Computed values

We ran r2SCAN meta-GGA on Sc on Si's site next to interstitial C in 4H-SiC (space group P63mc) (on the quasi-cubic site of Si, net spin 0 μB at charge +3 and 1 μB at charge +2) (remark: the same atoms are lower as another defect; one charge is never the lowest (negative U); an unsure charge correction; one charge would lose its carrier to a band; such values missed their lab check) and found that its structural relaxation energy of the q = +3 state from the atomic positions of the q = +2 state is 0.43 eV, its SHR in charge state +3, from the geometry of charge state +2 is 5.8, its effective phonon energy ħΩ in charge state +3, along the +3/+2 configuration coordinate is 67 meV, its structural relaxation energy of the q = +2 state from the atomic positions of the q = +3 state is 0.45 eV, its SHR in charge state +2, from the geometry of charge state +3 is 6.1 and its effective phonon energy ħΩ in charge state +2, along the +3/+2 configuration coordinate is 68 meV.

When substitutional Sn on the Ga site neighboring H in an interstitial position in GaN (net spin moment: 1 μB for charge +1, 0 μB for charge 0, metastable defect configuration for charge 0) is calculated with HISS (remark: one charge is never the lowest (negative U); such values missed their lab check), the structural relaxation energy of the q = +1 state from the atomic positions of the q = 0 state is 0.86 eV, the SHR in charge state +1, from the geometry of charge state 0 is 21, the effective phonon energy ħΩ in charge state +1, along the +1/0 configuration coordinate is 37 meV, the structural relaxation energy of the q = 0 state from the atomic positions of the q = +1 state is 0.92 eV, the SHR in charge state 0, from the geometry of charge state +1 is 21 and the effective phonon energy ħΩ in charge state 0, along the +1/0 configuration coordinate is 39 meV.

We ran HSE06 hybrid DFT on substitutional C on the O site neighboring H in an interstitial position in HfO₄Zr (space group #7) (O site, 2 Hf + 1 Zr neighbours at a mean 2.11 Å, net moment 1 μB at charge 0 and 0 μB at charge -1, metastable form at charge -1) (remark: one charge is never the lowest (negative U); such values missed their lab check) and found that its structural relaxation energy of the q = 0 state from the atomic positions of the q = -1 state is 1.11 eV, its SHR in charge state 0, from the geometry of charge state -1 is 27, its effective phonon energy ħΩ in charge state 0, along the 0/-1 configuration coordinate is 34 meV, its structural relaxation energy of the q = -1 state from the atomic positions of the q = 0 state is 1.14 eV, its SHR in charge state -1, from the geometry of charge state 0 is 29 and its effective phonon energy ħΩ in charge state -1, along the 0/-1 configuration coordinate is 34 meV.

We ran HISS on Au on Si's site next to Bi on Si's site in diamond cubic Si (space group Fd-3m) (net spin 3 μB at charge +1 and 2 μB at charge 0, in a metastable form at charge 0) (remark: the spin is unsure; such values missed their lab check) and found that its structural relaxation energy of the q = +1 state from the atomic positions of the q = 0 state is 0.10 eV, its SHR in charge state +1, from the geometry of charge state 0 is 4.4, its effective phonon energy ħΩ in charge state +1, along the +1/0 configuration coordinate is 23 meV, its structural relaxation energy of the q = 0 state from the atomic positions of the q = +1 state is 0.10 eV, its SHR in charge state 0, from the geometry of charge state +1 is 4.4 and its effective phonon energy ħΩ in charge state 0, along the +1/0 configuration coordinate is 23 meV.

When a substitutional Be impurity neighboring a substitutional O impurity in C (space group #227) (N↑ − N↓ equivalent to 1 μB at q = -1 and 0 μB at q = -2) is calculated with HSE06 hybrid DFT (remark: such values missed their lab check), the structural relaxation energy of the q = -1 state from the atomic positions of the q = -2 state is 0.25 eV, the SHR in charge state -1, from the geometry of charge state -2 is 3.4, the effective phonon energy ħΩ in charge state -1, along the -1/-2 configuration coordinate is 75 meV, the structural relaxation energy of the q = -2 state from the atomic positions of the q = -1 state is 0.22 eV, the SHR in charge state -2, from the geometry of charge state -1 is 3.1 and the effective phonon energy ħΩ in charge state -2, along the -1/-2 configuration coordinate is 69 meV.

We ran HSE06 hybrid DFT on substitutional Sn on the In site neighboring interstitial O in GaInO₄Zn (space group #10) (cation-ordered structure, In site coordinated by 6 O, average distance 2.19 Å, total magnetic moment 1 μB for q = 0 and 0 μB for q = -1) (remark: one charge is never the lowest (negative U); it has rearranged away from the named sites; the pair isn't bound at some charges; such values missed their lab check) and found that its structural relaxation energy of the q = 0 state from the atomic positions of the q = -1 state is 1.13 eV and its structural relaxation energy of the q = -1 state from the atomic positions of the q = 0 state is 1.98 eV.

We ran DD-r2SCAN on substitutional S on the O site neighboring H in an interstitial position in alpha-quartz O₂Si (net spin moment: 1 μB for charge 0, 0 μB for charge -1, metastable defect configuration for charge 0) (remark: one charge is never the lowest (negative U); such values missed their lab check) and found that its structural relaxation energy of the q = 0 state from the atomic positions of the q = -1 state is 1.49 eV and its structural relaxation energy of the q = -1 state from the atomic positions of the q = 0 state is 1.30 eV.

We ran DD-r2SCAN on interstitial C in zinc-blende GaAs (space group F-43m) (net spin 2 μB at charge 0 and 1 μB at charge -1) (remark: the spin is unsure; such values missed their lab check) and found that its structural relaxation energy of the q = 0 state from the atomic positions of the q = -1 state is 0.38 eV and its structural relaxation energy of the q = -1 state from the atomic positions of the q = 0 state is 0.46 eV.

When substitutional Mg on the Al site neighboring an O vacancy in α-Al₂O₃ (space group #167) (N↑ − N↓ equivalent to 1 μB at q = 0 and 0 μB at q = -1) is calculated with DD-r2SCAN (remark: such values missed their lab check), the structural relaxation energy of the q = 0 state from the atomic positions of the q = -1 state is 1.70 eV, the SHR in charge state 0, from the geometry of charge state -1 is 25, the effective phonon energy ħΩ in charge state 0, along the 0/-1 configuration coordinate is 60 meV, the structural relaxation energy of the q = -1 state from the atomic positions of the q = 0 state is 1.64 eV, the SHR in charge state -1, from the geometry of charge state 0 is 25 and the effective phonon energy ħΩ in charge state -1, along the 0/-1 configuration coordinate is 60 meV.

We ran r2SCAN meta-GGA on a Sn vacancy in rutile O₂Sn (space group #136) (N↑ − N↓ equivalent to 2 μB at q = -2 and 1 μB at q = -3) (remark: one charge is never the lowest (negative U); such values missed their lab check) and found that its structural relaxation energy of the q = -2 state from the atomic positions of the q = -3 state is 0.47 eV, its SHR in charge state -2, from the geometry of charge state -3 is 11, its effective phonon energy ħΩ in charge state -2, along the -2/-3 configuration coordinate is 24 meV, its structural relaxation energy of the q = -3 state from the atomic positions of the q = -2 state is 0.79 eV, its SHR in charge state -3, from the geometry of charge state -2 is 20 and its effective phonon energy ħΩ in charge state -3, along the -2/-3 configuration coordinate is 30 meV.

When substitutional Al on the Si site neighboring substitutional O on the N site in β-N₄Si₃ (on N bonded to 3 Si at 1.73 Å on average, magnetization 1 μB per cell at charge -1 and 0 μB per cell at charge -2) is calculated with HSE06 hybrid DFT (remark: one charge is never the lowest (negative U); the pair isn't bound at some charges; such values missed their lab check), the structural relaxation energy of the q = -1 state from the atomic positions of the q = -2 state is 1.28 eV, the SHR in charge state -1, from the geometry of charge state -2 is 26, the effective phonon energy ħΩ in charge state -1, along the -1/-2 configuration coordinate is 43 meV, the structural relaxation energy of the q = -2 state from the atomic positions of the q = -1 state is 1.34 eV, the SHR in charge state -2, from the geometry of charge state -1 is 26 and the effective phonon energy ħΩ in charge state -2, along the -1/-2 configuration coordinate is 47 meV.

We ran HISS on substitutional Mg on the Hf site neighboring H in an interstitial position in m-HfO₂ (N↑ − N↓ equivalent to 1 μB at q = 0 and 0 μB at q = -1) (remark: one charge is never the lowest (negative U); from an extrapolated curve; such values missed their lab check) and found that its structural relaxation energy of the q = 0 state from the atomic positions of the q = -1 state is 1.50 eV and its SHR in charge state 0, from the geometry of charge state -1 is 46.